First-principles data

1. Fe2NiPd (1 0 0) surface (space group I4/mmm), film thickness 5.4 Å: hybrid DFT (HSE06) (remark: doubtful: the cells may be in different spin or electronic states, so their differences needn't come from the stated change) work function 4.26 eV
2. AsN4O4Sb3 (space group P1): DFT (r2SCAN) bulk modulus 27 GPa